{"compound": "Cu3TaSe2Te2", "space_group": "Cmm2", "method": "rMS-RPBEl", "remark": "doubtful: it includes the strain energy of another functional's geometry", "ΔEf [eV atom⁻¹]": -0.35}
{"compound": "barium magnesium copper silicide BaMgCu2Si2", "space_group": "P-3m1", "method": "HISS", "calculated bandgap [eV]": 0.00}
{"compound": "TaGe2", "space_group": "P6222", "system": "at 10 GPa", "method": "PET-OMAD-S (machine-learned potential)", "min. optical phonon freq. at Γ (imag. as negative) [cm-1]": 103.1}
{"compound": "CaLu2AlO", "space_group": "P4/mmm", "method": "r2SCAN meta-GGA", "density of states within about 0.2 eV of the Fermi energy [states/eV per atom]": 0.433, "isotropically averaged Drude plasma energy [eV]": 3.513, "in-plane Drude plasma frequency [eV]": 3.514, "c-axis unscreened plasma energy [eV]": 3.512, "product of resistivity and electron mean free path, averaged over directions [10⁻¹⁶ Ω m²]": 18.90, "ρλ perpendicular to the c-axis [10⁻¹⁶ Ω m²]": 18.05}
{"compound": "CaYNO", "space_group": "P4/mmm", "method": "HSE06 hybrid DFT", "a-axis lattice constant [Å]": 3.418, "cell parameter along the c axis [Å]": 4.869, "density [g/cm^3]": 4.641, "mean nearest-neighbor separation [Å]": 2.417}
{"compound": "Al2AsSb", "space_group": "P3m1", "method": "SCAN", "mean atomic volume [Å^3/atom]": 26.0}
{"compound": "magnesium hafnium nitride MgHfN2", "space_group": "R-3m", "system": "at 7.5 GPa", "method": "PBEsol on HSE06 bands + spin-orbit coupling", "electron mobility (directional average, 300 K) [cm²/Vs]": 334.8, "in-plane (basal) electron mobility at 300 K [cm²/Vs]": 338.0, "μe along c at 300 K [cm²/Vs]": 328.5, "direction-averaged hole drift mobility at 300 K [cm²/Vs]": 92.57, "hole mobility perpendicular to the c axis at 300 K [cm²/Vs]": 103.2, "hole mobility μh along [001] at 300 K [cm²/Vs]": 71.31}
{"compound": "tantalum niobium molybdenum phosphide Ta2NbMoP4", "space_group": "P3m1", "method": "DFT (PBEsol)", "density of states within about 0.2 eV of the Fermi energy [states/eV per atom]": 0.315, "arithmetic mean of the Voigt and Reuss shear moduli [GPa]": 136.4, "VRH Young's modulus [GPa]": 338.0, "elastic stiffness constant C11 [GPa]": 320.3, "elastic stiffness constant C12 [GPa]": 115.3, "elastic stiffness constant C13 [GPa]": 168.8}
{"compound": "intermetallic AgCu8", "space_group": "I4/mmm", "method": "DFT (PBEsol)", "mean atomic volume [Å^3/atom]": 11.9}
{"compound": "Be4Te3O", "space_group": "P-43m", "method": "SevenNet-0 (machine-learned potential)", "bulk elastic modulus [GPa]": 63}
{"compound": "copper indium chloride CuIn2Cl4", "space_group": "C2/m", "method": "rVV10", "remark": "without LO-TO splitting", "highest phonon wavenumber at q = 0 (without LO–TO splitting) [cm-1]": 342}
{"compound": "AlGeO3", "space_group": "P-31m", "method": "r2SCAN meta-GGA", "remark": "without LO-TO splitting", "highest phonon wavenumber at q = 0 (without LO–TO splitting) [cm-1]": 822}